First-principles data

compound	space group	system	theory	remark	result	lab value
PtNi3S6	R3	-	DFT (PBEsol)	-	mean atomic volume 15 Å^3/atom	-
zinc-blende CdTe	No. 216	+1% uniaxial strain along [111], other dimensions held	Stillinger-Weber (force field)	-	strain energy E_s 0.777 meV atom⁻¹; uniaxial stress (tension positive) 0.730 GPa	-
rock-salt CaO	Fm-3m	+0.8% biaxial strain in the (111) plane	DFT (PBEsol)	-	computed direct band gap 3.903 eV	unstrained CaO (NaCl type, Fm-3m): smallest direct gap = 6.88 eV (single crystal, 2 K, direct gap at X point)
BeTe	No. 136	+2% uniaxial strain along [110]	AM05	-	computed direct band gap 2.207 eV	unstrained BeTe (zinc blende, F-43m): smallest direct gap = 4.1 eV (300 K, optical reflection)
GeSi3	No. 67	-	HISS	-	mean atomic volume 22 Å^3/atom	-
MgZn5O6	No. 164	-0.5% uniaxial strain along [0001]	DFT (r2SCAN)	-	lowest zone-center optical phonon frequency (negative if imaginary) 69.20 cm⁻¹; ε_∞ (isotropic average) 4.390; n_avg (long-wavelength limit, mean over directions) 2.095	-
Sc2WC2	No. 15	-	N12	-	mean atomic volume 13 Å^3/atom	-
Sc4PAs3	No. 65	-3% uniaxial strain along [010]	hybrid DFT (HSE06)	-	computed VBM–CBM gap 0.0 eV	-
HgP2	No. 194	at 2 GPa	rVV10	-	lowest zone-center optical phonon frequency (negative if imaginary) 17.14 cm⁻¹	-
AgSnGaF6	P312	-3% biaxial strain in the (11-20) plane, other dimensions held	hybrid DFT (HSE06)	-	computed VBM–CBM gap 4.0 eV	-
InGaSe2	No. 31	-	hybrid DFT (HSE06)	-	computed direct band gap 1.973 eV	-
K2CdTiO4	No. 82	-	DFT-LDA	-	formation enthalpy -2.3 eV/atom	-
Ca3VN3	Cmcm	-	DFT (r2SCAN)	-	lowest zone-center optical phonon frequency (negative if imaginary) 62.42 cm⁻¹; mean κ_lat (T = 300 K) 8.359 W/mK; average lattice thermal conductivity of the isotopically pure crystal at 300 K 8.438 W/mK	-
CaPtGeSi2	No. 107	-	DFT-LDA	-	mean density of states in a window of roughly ±0.2 eV centred on E_F 0.262 states/eV per atom	-
CsRbK2Zn2O4	No. 38	-	SevenNet-l3i5 (machine-learned potential)	-	VRH shear modulus G 11.31 GPa; E_Hill 29.15 GPa; highest phonon frequency at q = 0 for the cell used in the calculation 779.4 cm⁻¹; Poisson's ratio ν_H in the Hill approximation 0.288; polycrystalline longitudinal sound velocity 3.346 km/s; transverse acoustic velocity v_T in polycrystalline form 1.825 km/s	-
HfMoN2	No. 149	-	TPSS	-	mean density of states in a window of roughly ±0.4 eV centred on E_F 0.309 states/eV per atom	-
BaGeTe2	No. 166	-	DFT (PBEsol)	-	mean atomic volume 34 Å^3/atom	-
InB3Sb2As2	No. 38	-	hybrid DFT (HSE06)	-	mean atomic volume 19 Å^3/atom	-
Sc4In3GaO12	No. 2	-	MACE-MPA-0 (machine-learned potential)	-	VRH shear modulus G 46.97 GPa; E_Hill 127.3 GPa; Poisson's ratio ν_H in the Hill approximation 0.356; polycrystalline longitudinal sound velocity 6.168 km/s; transverse acoustic velocity v_T in polycrystalline form 2.919 km/s; Debye temperature Θ_D from the average sound velocity 429.0 K	-
Hf2TiCoV4Ge4	Amm2	at 5 GPa	PBEsol+DMFT	-	computed VBM–CBM gap 0.0 eV	-
Hf2TaInC	No. 123	-	SCAN	-	mean atomic volume 17 Å^3/atom	-
Al4N3P	P-43m	+2.25% biaxial strain in the (001) plane	DFT (r2SCAN)	without LO-TO splitting	highest phonon wavenumber at q = 0 (without LO–TO splitting) 592 cm⁻¹	-
IrCu2Al	P2/m	-	r²SCAN-L	-	computed VBM–CBM gap 0.0 eV	-
CaMg2Al6C6	P-31m	-	DFT (r2SCAN)	-	density 2.983 g/cm^3; mean NN distance 2.112 angstrom; length of lattice vector a 5.894 angstrom; cell length c 5.971 angstrom; average distance between Mg and its 12 nearest neighbours 2.732 angstrom; average distance between Ca and its 12 nearest neighbours 2.745 angstrom	-
Li2GeSiS4	No. 42	-	SOGGA	doubtful: it includes the strain energy of another functional's geometry	formation enthalpy -0.8 eV/atom	-
CsMgInBr2Cl4	No. 5	-	hybrid DFT (HSE06)	-	computed direct band gap 4.751 eV	-
Na2In2SiGe3O12	No. 1	-	hybrid DFT (HSE06)	-	computed VBM–CBM gap 4.6 eV	-
Rb2CsKAg4S4	No. 12	+2% biaxial strain in the (100) plane, other dimensions held	DFT (PBEsol)	without LO-TO splitting	highest phonon wavenumber at q = 0 (without LO–TO splitting) 253 cm⁻¹	-
CsRbHCl	No. 160	+1.6% biaxial strain in the (0001) plane	MS-PBEl	-	strain energy E_s 0.924 meV atom⁻¹; average in-plane stress (σ_xx + σ_yy)/2 (tensile > 0) 0.270 GPa	-
VS2	No. 186	-	rVV10+SOC	-	mean density of states in a window of roughly ±0.2 eV centred on E_F 0.577 states/eV per atom; maximum local spin moment 0.548 μB; largest magnitude of the atomic orbital moment μ_L 0.007 μB	-
GaSiCN	No. 156	-	SCAN	-	mean atomic volume 11 Å^3/atom	-
spinel Zn2SiO4	-	-	r²SCAN+D3(BJ)-ATM	-	ε_∞ (isotropic average) 3.645; n_avg (long-wavelength limit, mean over directions) 1.909; refractive index difference n_e − n_o 0.000	Zn2SiO4 (rhombohedral, R-3): size of the birefringence = 0.02; Zn2SiO4 (willemite): refractive index = 1.691 (natural mineral)